Simulation summary

## CH<sub>2</sub>OH on CH<sub>2</sub>CHCHCH<sub>2</sub>/Ru(0001) at a precoverage of 2.0 CH<sub>2</sub>CHCHCH<sub>2</sub>/nm², supercell area of 1.02 nm²
r2SCAN+rVV10//rev-vdW-DF2 results
remark: the same calculation in rev-vdW-DF2 missed its lab check on clean surfaces
formation energy referenced to gas-phase CH<sub>4</sub>, H<sub>2</sub>O and H<sub>2</sub>: 0.96 eV
ΔΔE_ads vs. clean surface (positive = weaker binding): 0.22 eV

## atomic H on CO-precovered Rh(211) (9.4 CO/nm²), supercell area of 1.07 nm²
optB88-vdW//rev-vdW-DF2 results
remark: the same calculation in rev-vdW-DF2 missed its lab check on clean surfaces
E<sub>f</sub> [reference species: H<sub>2</sub>(g)]: -0.16 eV
ΔΔE_ads vs. clean surface (positive = weaker binding): 0.36 eV

## an O vacancy near the interface of orthorhombic HfO2(100) on amorphous Al2O3, 2.1 Å into the orthorhombic HfO2 from interface 2, at a site bonded to 3 Hf, Fermi level at the VBM of orthorhombic HfO2, against O2 molecules
r²SCAN results
remark: one site in one model; not checked against measurements
defect formation energy E<sub>f</sub> for q = +2: 0.56 eV
defect formation energy E<sub>f</sub> for q = +1: 3.37 eV
defect formation energy E<sub>f</sub> for q = 0: 6.58 eV
defect formation energy E<sub>f</sub> for q = -1: 11.10 eV
defect formation energy E<sub>f</sub> for q = -2: 15.43 eV

## an O vacancy near the interface of SiO2 on Si(111), 2.2 Å into the amorphous SiO2 from interface 2, at a site bonded to 2 Si, Fermi level at the VBM of Si, against O2 molecules
HISS results
remark: one site in one model; its rebonding leaves an atom further out short of a bond; not checked against measurements
defect formation energy E<sub>f</sub> for q = +2: 5.90 eV

## cyclo[C(CH2CH3)CH2CH2CH2CH2] adsorbed on Co/Si-terminated CoSi2(110)
optB88-vdW//rev-vdW-DF2 results
remark: the same calculation in rev-vdW-DF2 missed its lab check
E<sub>form</sub> using CH<sub>4</sub> gas and H<sub>2</sub> gas as references: 4.52 eV

## Ir(cod)Cp adsorbed on Ir(111) precovered with 7.4 O per nm², 1.61 nm² cell, cod: 1,5-cyclooctadiene
r2SCAN+rVV10//rev-vdW-DF2 results
remark: the same calculation in rev-vdW-DF2 missed its lab check on clean surfaces
formation energy (against Ir(cod)Cp(g)): -1.84 eV
ΔΔE_ads vs. clean surface (positive = weaker binding): -0.28 eV

## self-trapped holes (a peroxide at charge +2) in amorphous In-Zn oxide (In:Zn = 5:1), averaged over sites at the VBM, E<sub>F</sub> = E<sub>C</sub>, relative to the pristine film
HSE06 (relaxed in HSE06) results
remark: a learned potential made the glass; not checked against measurements, and a related check on crystals missed
E^f (q = +2): 1.91 eV
E^f (q = +1): 1.40 eV

## SiHI<sub>2</sub>/CH<sub>3</sub>-covered tetragonal WSi<sub>2</sub>(112) (Si-terminated, 4.8 CH<sub>3</sub>/nm²), supercell area of 1.24 nm²
rev-vdW-DF2 results
remark: this method missed its lab check on clean surfaces; the surface itself rearranges; the layer rearranges into a higher form than its reference, and a lower one may exist
formation energy referenced to gas-phase HI, SiH<sub>4</sub> and H<sub>2</sub>: -1.53 eV